Computed values

band alignment in G0W0 (on r2SCAN's bands) run on GaInN2 (I-42d, No. 122), (110) face finished: ionisation energy by G0W0 = 6.46 eV, electron affinity by G0W0 at the most stable face = 4.93 eV
r2SCAN meta-GGA run on AlIn4Rh5 (P2/m, No. 10), (001) face (remark: on the first side of (001), next to Rh) finished: barrier to splitting adsorbed H2 in r2SCAN = 0.02 eV, transition-state energy for splitting H2 in r2SCAN = -0.31 eV, energy of H2's fragments side by side in r2SCAN = -0.61 eV
r2SCAN+rVV10 run on RuTl7P8O16F16 (C2/m, No. 12) finished: formation energy = -2.19 eV per atom
HSE06 hybrid DFT run on Al2Ir2Os2ZrHf (P-4m2, No. 115) finished: computed least direct gap = 1.03 eV, computed band gap with spin-orbit coupling = 0.79 eV
HSE06 hybrid DFT run on NiCs2As2 (Cmcm, No. 63) finished: computed band gap = 1.57 eV
r2SCAN+rVV10 run on In7TlN8 (P3m1, No. 156) finished: magnetic moment = 0.00 μB per atom
G0W0 with spin-orbit coupling run on Rb2Ga2O(BO3)2 (P21/c) finished: computed band gap = 7.06 eV
r2SCAN meta-GGA run on Sn10Cd11Li18S38 (P1, No. 1) finished: formation energy = -0.96 eV per atom